Calculated properties

- the aqueous cleavage of the Ga-O bond of GaF2(H2O)-OGa(OH)2(H2O) (a cluster model of Ga2O3) by F⁻, 3 further explicit waters, etchant at 1 mol/L, a path on which the metal first binds the new group: PBE0-D3(BJ)/SMD//B3LYP-D4 (remark: this method missed its lab check; includes the metal's uptake of water; the metal may hold too few waters; forms with a further bridge, which can be much lower, were left out) Gibbs energy change ΔG for forming the prereaction complex from the separated reactants at 25 °C -16.2 kJ mol⁻¹, Gibbs free energy of the intermediate (bond intact, new non-water ligand on the metal) relative to the separated reactants at 25 °C -25.8 kJ mol⁻¹, Gibbs energy ΔG of the post-reactive complex relative to the reactants at infinite separation (25 °C) -19.3 kJ mol⁻¹
- ZrHfO4 (space group No. 7), Y-for-Hf substitution complexed with a Ta-for-Hf substitution, polar orthorhombic phase, Hf and Zr in alternate (001) planes, charge +1, spin 1/2, about C1 symmetry, nucleus: Hf with 7 O at 2.09 to 2.28 Å, 2.12 Å from the atom with the most spin: PBEsol on HSE06 geometries (remark: a lower, rearranged state exists) integrated spin magnetization in the atom's Voronoi volume -0.007 electrons
- ZrSiO4 (space group I41/amd), interstitial Cl: HSE06 hybrid DFT (remark: a lower state may be missing; the carriers may be the host's own; a charge may not be stable; the host's gap may be too narrow; this method missed its lab check) (−/2−) thermodynamic transition level above the valence band edge 6.02 eV, (−/2−) thermodynamic transition level below the conduction band edge 0.44 eV
- amorphous gallium-zinc oxide (1:1 Ga:Zn), O atom (neighbours Ga at 1.99 Å (which has 5 O), Zn at 2.00 Å (6 O), Zn at 2.04 Å (4 O), Ga at 2.05 Å (5 O)), pristine structure from quench run 4, 1 eV line broadening, absolute energy scale set by the measured peak of ZnO: r2SCAN with half a core hole (remark: not checked against measurements; a learned potential made the glass) O K-edge XAS peak cross-section (1st of 2 peaks) 0.98 Mb, O K-edge XAS peak cross-section (peak 2 of 2) 1.26 Mb
- Al3Ru2 (space group No. 139), K-for-Ru substitution, rich limits from the elemental reference phases or the onset of spontaneous vacancy formation, neglecting secondary compound phases: r2SCAN meta-GGA (remark: not checked against measurements; may not be converged with the cell's size) defect formation energy of dissolved K, Ru-rich chemical potentials, bulk K reference 6.93 eV, defect formation energy of dissolved K, Al-rich chemical potentials, bulk K reference 5.02 eV
- RuSi (space group Pm-3m), Ir migration by the vacancy mechanism, on Ru's site, paired with a vacancy of Ru: optB86b-vdW on r2SCAN geometries (remark: the same calculation in r2SCAN missed its lab check; an upper bound) extrinsic diffusion activation energy (fixed vacancy concentration) 3.65 eV
- a Ga dangling bond (backed by three N) near the interface of HfO2 on GaN(0001), 0.7 Å into the GaN from interface 1, the Ga face, (0001), of GaN against HfO2, total charge 0, reaction: Ga• + H2O → Ga-OH + H: r2SCAN+rVV10 (remark: one path at one site in one model; the end was held apart, and is no minimum; the released atom ends up bonded, not free; not checked against measurements) EFS relative to neutral DB + H2O(g) -0.07 eV
- rhodium (111) surface, bare before adsorption, with 4.0 × 10¹⁴ Br atoms/cm² adsorbed, reaction HBr(g) → Br(surface) + 1/2 H2(g), periodic surface cell, 0.75 nm² in area: rev-vdW-DF2//r2SCAN+rVV10 (remark: r2SCAN+rVV10 missed its lab check; r2SCAN+rVV10's magnetism here may be an artefact) mean ΔE_rxn from zero up to this coverage -1.67 eV
- amorphous 2:1:2 indium-gallium-zinc oxide, O atom (bonded to 2 In, 1 Ga and 1 Zn; to 1 In, 1 Ga and 2 Zn without the defect; 2.23 Å from the defect) at an O vacancy with one H 3.2 Å away (charge -1; as H on metal; the missing O was bonded to 1 In, 1 Ga and 2 Zn; the metals nearest to the vacant site are Ga at 1.5 Å, In at 1.9 Å, Zn at 2.2 Å, In at 3.0 Å and In at 3.6 Å): r2SCAN meta-GGA (remark: not checked against measurements; a learned potential made the glass; metals trap two of the electrons, and in HSE06 such forms are almost never as stable as charge +1; without the cell's charged background, about 0.2 eV higher per unit of positive charge; with the core hole its sign may differ) initial-state contribution to the O 1s binding energy shift from the average over O atoms in the defect-free film -0.09 eV, O 1s binding energy shift without final-state effects, relative to the same atom in the absence of the defect -0.28 eV
- (101)-oriented alpha-cristobalite SiO2 with 4.9 Q3 Si-OH surface sites per nm², band of the rock of CH3 bonded to C (mixed with the C-C stretch of CH3 bonded to C; the 3rd highest in wavenumber of 3 such; 2 modes per cell) at the reacting site after the step O-SiMe3* + AlMe2(OiPr) → O-AlMe(OiPr)* + SiMe4 (earlier: SiMe3(NMe2) binds at O-H and loses NMe2 as HNMe2), computational cell 1.6 nm² in area: DFT (PBEsol) (remark: not checked against measurements; the product may have lower forms) absolute IR intensity A per cell (E-field perpendicular to the surface) 0.4 km/mol
- ferroelectric orthorhombic HfO2, H at an interstitial site complexed with a Zr-for-Hf substitution, charge -1, C1 symmetry, local vibrational mode: the highest of 3: HSE06 at r2SCAN's lattice vibrational frequency in the harmonic approximation 1565 cm^-1
- amorphous In-Zn oxide (In:Zn = 1:2), O atom (bonded to 3 In and 1 Zn; 3.78 Å from the defect) at an O vacancy (charge +2; the missing O was bonded to 2 In and 2 Zn; nearest metals Zn at 2.1 Å, Zn at 2.3 Å, In at 2.4 Å, In at 2.4 Å and Zn at 2.8 Å): r2SCAN meta-GGA (remark: not checked against measurements; a learned potential made the glass; includes a lasting rearrangement of the glass; without the cell's charged background, about 0.2 eV higher per unit of positive charge; with the core hole its sign may differ) initial-state contribution to the O 1s binding energy shift from the average over O atoms in the defect-free film -0.04 eV, O 1s binding energy shift without final-state effects, relative to the same atom in the absence of the defect 0.06 eV
- thermal ALD of HfSi on Si-terminated HfSi(210) (axes b < c < a) from HfCpCl3, then SiH4, then H2, doses: 10 Pa for 2 s then 100 Pa for 10 s then 100 Pa for 10 s, with 5 s purges: a mean-field microkinetic model on r2SCAN+rVV10//rev-vdW-DF2 (worse than guessing on published processes) (remark: this model missed its lab check; the model has no sink for the precursor's carbon, so any that stays limits growth; no growth of HfSi, with solid SiC favoured; that may be false, as this functional puts deposition too far uphill) net Hf atom uptake per ALD cycle at 100 °C 0.00 atoms/nm², net Si atom uptake per ALD cycle at 100 °C 0.00 atoms/nm², net Hf atom uptake per ALD cycle at 200 °C 0.00 atoms/nm², net Si atom uptake per ALD cycle at 200 °C 0.00 atoms/nm², net Hf atom uptake per ALD cycle at 300 °C 0.00 atoms/nm², net Si atom uptake per ALD cycle at 300 °C 0.00 atoms/nm²
- bare Ru(0001), C atom (bonded to 2 H, N and C; one of 8 alike) of intact adsorbed Hf(NEt2)4, coverage 0.63 per nm²: r2SCAN ΔSCF on r2SCAN+rVV10 geometries (remark: not checked against measurements) core-level C 1s binding-energy shift (relative to C bonded to 2 H, N and C in gaseous Hf(NEt2)4, a mean over 8 such atoms, after adding the adsorbate-free surface's work function) -0.05 eV, initial-state part of the C 1s shift (relative to C bonded to 2 H, N and C in gaseous Hf(NEt2)4, a mean over 8 such atoms, after adding the adsorbate-free surface's work function) 2.03 eV, final-state (screening) part of the C 1s shift (relative to C bonded to 2 H, N and C in gaseous Hf(NEt2)4, a mean over 8 such atoms, after adding the adsorbate-free surface's work function) -2.08 eV
- clean β-Ga2O3(010) surface, band of the Mo-O stretch of O bonded to two Ga and Mo (mixed with the Ga-O stretch of O bonded to two Ga and Mo; skeletal bend at Ga bonded to five O; one mode per cell) at the reacting site after the step MoO2Cl2 → MoO2Cl* + Cl*, computational cell 1.4 nm² in area: r2SCAN+rVV10 (remark: not checked against measurements; other bonds also changed, which the equation doesn't show; the product may have lower forms) absolute IR intensity A per cell (E-field perpendicular to the surface) 17 km/mol
- bare NiSi (010) substrate (Pnma axes, b < a, c), Ti atom (in I2Ti; bonded to 2 I, and to 3 Si and 3 Ni of the surface) of reacted TiI4 (split into I2Ti (on Ni and Si), I (on Si) and I (on Ni)), adsorbate coverage of 0.89 per nm²: r2SCAN+rVV10 (remark: the thin slab distorts; the surface is metastable, as it has a lower form; other products may be lower) vertical offset Δz from the highest non-H atom of the pre-adsorption surface 1.1 angstrom
- Ge, O at an interstitial site complexed with substitutional N, M_tot = 1 μ_B at q = 0, M_tot = 0 μ_B at q = -1: r2SCAN meta-GGA (remark: from an extrapolated curve; such barriers missed their lab check, and real ones can be far lower) Marcus electron-capture barrier, q = 0 0.00 eV, height of the crossing point above the initial-state minimum in the configuration coordinate diagram, hole capture at q = -1 0.01 eV, Marcus barrier for hole capture in charge state -1 0.00 eV
- TiZrPb2O6 (space group No. 160), Sc-for-Pb substitution, Wyckoff 3a site, 9-fold coordinated by O, mean neighbour distance 2.77 Å: HSE06 hybrid DFT (remark: this charge state isn't settled) d_min(Sc–O), q = +1 2.01 angstrom, Δr(Sc) from the lattice site, q = +1 0.88 angstrom, d_min(Sc–O), q = 0 2.00 angstrom, Δr(Sc) from the lattice site, q = 0 0.89 angstrom
- aqueous conversion of [ReO3(C2H4O2)(OH)] (distorted trigonal bipyramidal, singlet, ligand bound by 1 carboxyl O, protonated at carboxyl O) to [ReO3(C2H3O2)(H2O)] (octahedral, singlet, ligand bound by 2 carboxyl O), balanced by liquid water; ligand, in any protonation state: acetate: LC-ωPBE-D3(BJ)/SMD//B3LYP-D4 with no outer waters (remark: not checked against measurements) change in standard Gibbs free energy at 25 °C 3.9 kJ mol⁻¹
- regular Si–N bond in the interfacial region of Si3N4 on Si(001), 1.8 Å into the amorphous Si3N4 from interface 1, total charge 0, reaction: among the atoms of Si-N + H2O, a step that breaks Si-N and O-H and forms Si-O and N-H: r2SCAN+rVV10 (remark: one path at one site in one model; not checked against measurements) EIS relative to neutral site + H2O(g) -0.04 eV, energy of the final state with respect to the neutral site plus free H2O -0.20 eV
- gaseous MoCl3(PMe3), name: trichloro(trimethylphosphine)molybdenum: G0W0@ωB97X-D3(BJ)//ωB97X-D3(BJ) (remark: not checked against measurements; a ground state's spin is unsure) ionization energy of occupied level 1, counted from the highest, degenerate levels grouped 7.3 eV, ionization energy of occupied level 2, counted from the highest, degenerate levels grouped 8.3 eV, ionization energy of occupied level 3, counted from the highest, degenerate levels grouped 8.5 eV, ionization energy of occupied level 4, counted from the highest, degenerate levels grouped 10.4 eV, ionization energy of occupied level 5, counted from the highest, degenerate levels grouped 10.7 eV, ionization energy of occupied level 6, counted from the highest, degenerate levels grouped 10.9 eV
- amorphous 2:1:1 indium-gallium-zinc oxide, O atom (bonded to 2 In and 1 Ga; 3.63 Å from the defect) at an O vacancy with one H 3.7 Å away (charge -1; as H on metal; the missing O was bonded to 1 In, 1 Ga and 1 Zn; the metals nearest to the vacant site are In at 2.2 Å, In at 2.6 Å, Ga at 3.3 Å, Zn at 3.6 Å and Ga at 3.8 Å): r2SCAN meta-GGA (remark: such values missed their lab check; a learned potential made the glass; it may ionize in a larger cell; metals trap two of the electrons, and in HSE06 such forms are almost never as stable as charge +1; includes a lasting rearrangement of the glass) ¹⁷O NMR quadrupolar coupling parameter C_Q 4.30 MHz, electric-field-gradient (EFG) asymmetry η 0.35
- F-terminated bixbyite Y2O3(111) (3.1 F nm⁻²), reaction Y* + 3 F* + 2 H2(g) → Y vacancy + YH2F(g) + 2 HF(g) at a top Y atom (originally bonded to 3 O and 3 F), periodic surface cell, 1.94 nm² in area: r2SCAN+rVV10 (remark: this method missed its lab check on which materials etch) total reaction energy per atom removed 13.63 eV
- diamond cubic Si (space group Fd-3m), Au on Si's site next to Sn on Si's site, in its lowest form at each charge: HSE06 hybrid DFT (remark: the spin is unsure) formation energy change ΔE_form of the defect in charge state 0 for a -1.5% hydrostatic change in cell volume 128 meV, formation energy change ΔE_form of the defect in charge state 0 for a +1.5% hydrostatic change in cell volume -126 meV, ΔEf at -2% biaxial strain in the (001) plane, lowest-energy defect orientation, q = 0 -17 meV, ΔEf at +2% biaxial strain in the (001) plane, lowest-energy defect orientation, q = 0 -385 meV, strain-induced shift in formation energy for the lowest-energy defect orientation, uniaxial stress along [110], -1% strain, q = 0 -31 meV, strain-induced shift in formation energy for the lowest-energy defect orientation, uniaxial stress along [110], +1% strain, q = 0 -148 meV